Simulation summary

[ωB97X-D3(BJ)] gaseous GaF2, name: gallium difluoride: Hirshfeld atomic charge of Ga = 0.60 e, q_Hirshfeld per F atom = -0.30 e, Hirshfeld spin population ρ_spin(Ga) = 0.78, per-atom F Hirshfeld spin population = 0.11
[rev-vdW-DF2] CH2NH adsorbed on Si-terminated NiSi2(111) (remark: this method missed its lab check): adsorption energy (negative values indicate binding) = -1.42 eV, formation energy referenced to gas-phase CH4, NH3 and H2 = 0.98 eV
[r2SCAN+rVV10//rev-vdW-DF2] SiHF(ads) → SiH(ads) + F(ads) on C54-TiSi2(131) (Si/Ti termination, a < b < c) (remark: the same calculation in rev-vdW-DF2 missed its lab check; the saddle is mainly another motion than the bond's breaking): intrinsic activation energy of the surface step, from the adsorbed reactant = 0.20 eV
[PBE0-D3(BJ)] gas-phase reaction BF3 + NH3 → BF2(NH2) + HF (remark: not checked against measurements; the barrier from the reactants' complex may be much higher): single-step enthalpy barrier at 298 K from separated reactants = 50.4 kJ mol⁻¹, entropy of activation at 298 K and 1 bar (elementary step, from separated reactants) = -145 J/(mol K)
[r2SCAN with HSE06 band edges] α-Si3N4 (space group P31c, trigonal), substitutional P on the N site, substituting at Wyckoff site 6c with 3 Si around it at a mean 1.73 Å, best-case growth environment for doping, P at -0.11 eV and N at -2.04 eV versus their elemental reservoirs (remark: not converged with the cell's size; the defect may not keep this charge in a larger cell; an unsure finite-size correction; not checked against measurements): defect formation energy ΔHD,q (q = +4, EF = EV) = 1.99 eV, defect formation energy ΔHD,q (q = +3, EF = EV) = 1.65 eV
[PW6B95-D3(BJ) on a saddle from the learned potential OrbMol-v2] vapor-phase conversion of MoO2I2 and CO to MoOI2 and CO2 via oxygen transfer (remark: not checked against measurements; DFT didn't confirm this saddle): transition-state electronic energy relative to the separated reactants (triplet path) = 229.0 kJ/mol
[DD-PBE0 on HSE06 geometries] monoclinic HfO2 (space group P2_1/c, monoclinic), interstitial Ni atom, charge +1, spin 1/2, about Ci symmetry, nucleus: Ni with 4 O at 1.98 to 1.99 Å and 2 Hf at 2.47 to 2.48 Å, part of the defect and with the most spin (remark: transition-metal guests' couplings missed their lab check; the orbital term is left out, and may be large): ⁶¹Ni anisotropic hyperfine interaction constant b (A∥ = a + 2b) = 85.1 MHz
[scalar-relativistic PBE0] isolated neutral Zn–Zn diatomic system, most stable electronic state found within the spin-unrestricted approach (remark: unlike r2SCAN's): number of unpaired electrons (nα − nβ) at r = 0.45 Å = 0.00, number of unpaired electrons (nα − nβ) at r = 1.4 Å = 0.00
[DFT-r2SCAN] amorphous Ga2O3, Ga atom (bonded to 6 O; 3.83 Å from the defect) at an O vacancy (charge +2; the missing O was bonded to 4 Ga; nearest metals Ga at 2.1 Å, Ga at 2.2 Å, Ga at 2.3 Å, Ga at 2.4 Å and Ga at 3.3 Å) (remark: such values missed their lab check; a learned potential made the glass): ⁷¹Ga QCC (C_Q) = -14.7 MHz, asymmetry parameter of the nuclear quadrupole interaction = 0.25
[r2SCAN + transition-state theory with a kT/h prefactor] O-vacancy defect near the interface of an amorphous HfO2 film on amorphous SiO2 (model #2), 1.0 Å into the amorphous HfO2 from interface 1, total charge +1, reaction: H in the O vacancy → the vacancy + H on a nearby anion (remark: one path at one site in one model; not checked against measurements): base-10 logarithm of the zero-point-corrected forward rate in s⁻¹ at 125 °C = -18.2, base-10 logarithm of the zero-point-corrected forward rate in s⁻¹ at 400 °C = -5.3
[r2SCAN+rVV10] OSG (SiCOH) with a Si-CH2-Si to Si-O-Si ratio of 1:3 (Si32C16O48H32 cell), one NH3 molecule, bottleneck of one cell, d(center–nearest atom) = 1.92 Å in the unperturbed host, guest–host d_min = 1.93 Å for H···H (remark: the glass is a bond-switching model; a lower path may be missing; the top is approximate, as no saddle converged): hop length = 2.3 Å, largest net host-atom displacement for the hop across the barrier = 1.7 Å, Em of that single hop from its higher-energy site (coarser settings) = 0.09 eV, single-jump Ea from the more stable side (coarser settings) = 0.66 eV
[ωB97M-V/C-PCM//B3LYP-D4] cleavage of the Si–C bond in Si(OH)2F-CH3, a molecular model of low-k organosilicate glass, by the F⁻ ion in water, 1 M etchant, 3 more waters treated explicitly, associative channel (remark: this method missed its lab check): activation free energy at 25 °C (largest rise from the reactants or any earlier minimum) = 162.7 kJ mol⁻¹, log10 of the per-bond transition state theory rate in s⁻¹ at 25 °C in 1 M etchant = -15.7
[PBEsol + Landauer transport] NiAl (CsCl structure) Σ3 (111)[1-10] STGB containing Mn substituted for Ni, solute coverage of 7.04 nm⁻² (remark: the same calculation in r2SCAN missed its lab check on pure metals' clean boundaries; what a magnetic solute adds depends strongly on the functional; may not be converged): solute contribution to the specific grain boundary resistance = 0.525 fΩ m², AR = 1.20 fΩ m², mean electron reflection probability = 56.6 %, area-normalised Landauer conductance, G/A = 0.4702 ×10¹⁵ S/m²
[HSE06 on r2SCAN+rVV10 geometries] (Y, Nb):ZrO2, antipolar orthorhombic Pbca, Y/(all cations) = 6.25%, Nb/(all cations) = 6.25%, lattice-matched to the polar phase's (001) plane under -2% biaxial strain, own minimum-energy orientation, cation disorder from a single Zr28Y2Nb2O64 SQS (remark: not checked against measurements): calculated bandgap (counting any defect levels) = 4.69 eV
[HSE06 on r2SCAN+rVV10 geometries] rock salt Al0.67Sc0.33N with Be on 6.25% of the cation sites and compensating vacancies on 2.08% of the N sites, stress-free, one quasi-random Al29Sc16Be3N47 cell (remark: this method missed its lab check): calculated bandgap (counting any defect levels) = 2.43 eV
[PBEsol Born charges] SiO2(101) (α-cristobalite, 4.9 single silanols/nm²), cell's unreacted O-H bonds (5, held in place) around the step O-SiH2I* + H2O → O-SiH2(OH)* + HI (earlier: SiH2I2 binds at O-H and loses I as HI), A_cell = 1.6 nm² (remark: not checked against measurements; rough, from few k-points): total IR intensity of their stretching modes before the reaction step (electric field normal to the surface) = 35 km/mol
[RPBE on rescaled r2SCAN geometries] Ru (space group P6_3/mmc, hexagonal), substrate-free layer, 1.17 nm thick, parallel to the (10-10) plane, 10-atomic-layer film at 300 K, current flow parallel to [0001], two Ru-terminated surfaces with a first interlayer distance of 0.78 Å as cleaved, 8.7 O adatoms per nm² in an ordered array on the upper one (remark: not checked against measurements; functionals differ widely on its moments): ballistic conductance per width G/W at -0.2 eV relative to the Fermi level = 12.4 G₀/nm, ballistic conductance per width G/W at -0.1 eV relative to the Fermi level = 13.7 G₀/nm, ballistic conductance per width G/W at +0.1 eV relative to the Fermi level = 12.2 G₀/nm, ballistic conductance per width G/W at +0.2 eV relative to the Fermi level = 12.7 G₀/nm
[r2SCAN on r2SCAN+rVV10 geometries] a proton bound to O at the 180° domain wall on (10-10) in wurtzite ZnO, the zigzag inversion boundary IDB*, charge +1, one defect per 101 Å² of wall (remark: not checked against measurements; the defect partly reverses its neighbours; uncorrected for its images' field, which can attract the wall): binding energy between defect and domain wall, Eb > 0 for attraction = 0.366 eV, magnitude of the defect energy difference between the two domains = 0.000 eV
[harmonic transition-state theory on optB88-vdW//rev-vdW-DF2] Ti(NH)Cl(ads) → TiNCl(ads) + H(ads) on TiN(100) with mixed N/Ti termination (remark: the same calculation in rev-vdW-DF2 missed its lab check on barriers; the barrier may be too low, as DFT didn't follow the whole path): log10 of the forward rate coefficient in s⁻¹ at 200 °C = 3.1, log10 of the forward rate coefficient in s⁻¹ at 300 °C = 4.8, log10 of the forward rate coefficient in s⁻¹ at 400 °C = 5.9, base-10 logarithm of the per-site reverse rate constant in s⁻¹ at 300 °C and unit coverages = 11.8
[harmonic transition-state theory on optB88-vdW//rev-vdW-DF2] the reaction Al(CH3CH(CH2)CH3)(N(CH3)2)* → Al(CH3CH(CH2)CH3)* + N(CH3)2* on Al-terminated Al3Ta(110) (remark: the same calculation in rev-vdW-DF2 missed its lab check on barriers): log10 of the forward rate coefficient in s⁻¹ at 200 °C = 2.8, log10 of the forward rate coefficient in s⁻¹ at 300 °C = 4.7, log10 of the forward rate coefficient in s⁻¹ at 400 °C = 6.0, base-10 logarithm of the per-site reverse rate constant in s⁻¹ at 300 °C and unit coverages = 9.2
[DFT-r2SCAN] NbC (space group Fm-3m, cubic), vacancy-assisted Co migration, occupying the C lattice site, associated with a missing C atom (remark: this method missed its lab check): activation energy of diffusion at a fixed vacancy concentration = 2.34 eV
[ωB97M-V//ωB97X-D3(BJ)] gas-phase dissociation Sn(vinyl)2 → Sn(vinyl) + C2H3 (remark: not checked against measurements): bond dissociation energy (BDE) at 0 K = 2.80 eV
[ωB97M-V//ωB97X-D3(BJ)] process MoCl3I(g) + e⁻ → MoCl3(g) + I⁺(g) + 2e⁻ (remark: not checked against measurements; includes a large, rough spin-orbit shift): minimum energy thermochemically required for the reaction at 0 K = 12.24 eV
[DFT-r2SCAN] glassy InGaZnO4, O atom (neighbours Ga at 1.85 Å (which has 4 O), Zn at 2.01 Å (4 O), Ga at 2.09 Å (5 O), Zn at 2.21 Å (5 O); 3.75 Å from the defect) at an O vacancy (charge 0; the missing O was bonded to 2 In and 1 Zn; nearest metals In at 1.8 Å, In at 1.8 Å, Zn at 2.9 Å, Zn at 3.4 Å and Ga at 3.6 Å) (remark: such values missed their lab check; a learned potential made the glass): C_Q (e²qQ/h) of ¹⁷O = -4.37 MHz, asymmetry parameter of the nuclear quadrupole interaction = 0.63
[transition-state theory on rev-vdW-DF2//r2SCAN+rVV10] disordered RuO2/Ru(0001) with 3.8 OH nm⁻², a stand-in for ruthenium's native oxide, reaction H2 → H* + H*, lateral cell area 1.57 nm², under 10 Pa of gas (remark: r2SCAN+rVV10 missed its lab check on barriers; its electronic state is in doubt; one patch of a glass that a learned potential made; with estimated vibrations): log10 k_fwd (k_fwd in s⁻¹, adsorbed reactant) at 250 °C = 13.0
[LAK on r2SCAN geometries] amorphous oxide with a metal composition of In:Ga:Zn = 1:1:4, O atom (neighbours Zn at 1.90 Å (which has 4 O), Zn at 2.05 Å (5 O), In at 2.11 Å (5 O); 2.38 Å from the defect) at interstitial H (charge 0; as H on metal; nearest metals Zn at 1.8 Å, Zn at 1.8 Å, Ga at 3.1 Å, In at 3.1 Å and Zn at 3.2 Å) (remark: a learned potential made the glass; the structure isn't a minimum in HSE06; this form is never the stable one in HSE06): site-projected s spin magnetisation (PAW sphere) = 0.005 electrons, p spin population ρp inside the atom's PAW sphere = 0.166 electrons
[ωB97M-V//PBE0-D3(BJ)] gas-phase reaction Co(acac)2 → Co(acac)(CH3) + CH3C(O)CHCO, acac: acetylacetonate (remark: not checked against measurements): ΔHr(T = 298 K) = 302.0 kJ mol⁻¹
[LAK on r2SCAN geometries] amorphous oxide with a metal composition of In:Ga:Zn = 4:1:1, O atom (bonded to 4 In; 3.56 Å from the defect) at an O vacancy (charge +2; the missing O was bonded to 3 In and 1 Zn; nearest metals In at 2.3 Å, In at 2.4 Å, In at 2.4 Å, Zn at 2.7 Å and Ga at 3.6 Å) (remark: such values missed their lab check; a learned potential made the glass; includes a lasting rearrangement of the glass): C_Q (e²qQ/h) of ¹⁷O = -0.68 MHz
[DFT (LDA)] polar o-Hf0.5Zr0.5O2 with 6.25% of the cations replaced by Al and 1.56% of the O sites left vacant as compensation, lattice-matched to the polar phase's (111) plane under +1% biaxial strain, own minimum-energy orientation, cation disorder from a single Hf15Zr15Al2O63 SQS (remark: not checked against measurements): total energy relative to the ferroelectric orthorhombic (Pca2_1) film = 0.0 meV per formula unit
[LAK on r2SCAN geometries] amorphous oxide with a metal composition of In:Ga:Zn = 1:3:2, H atom (of a hydroxyl; nearest O at 0.970 and 2.72 Å; its O has Ga at 1.89 Å (which has 4 O), Zn at 2.10 Å (4 O)) at interstitial H (charge +1; as a hydroxyl; nearest metals Ga at 2.3 Å, Zn at 2.4 Å, Ga at 3.3 Å, Zn at 3.3 Å and Zn at 3.4 Å) (remark: such values missed their lab check, which had only other elements; a learned potential made the glass): ²H quadrupolar coupling constant (C_Q) = 0.291 MHz, asymmetry parameter of the nuclear quadrupole interaction = 0.09
[ωB97M-V//ωB97X-D3(BJ)] gas-phase dissociation TiF2(NMe2)2⁻ → TiF2(NMe2) + NMe2⁻ (remark: not checked against measurements): D(0 K) = 3.47 eV
[HSE06 on r2SCAN+rVV10 geometries] polar orthorhombic (Pca21) HfO2 with Y on 12.5% of the cation sites, Ge on 6.25% of the cation sites and compensating vacancies on 3.12% of the O sites, stress-free, one quasi-random Hf26Y4Ge2O62 cell, uniform polarization reversal with the polar and spacer layers swapping roles: calculated bandgap (at the transition state) = 5.40 eV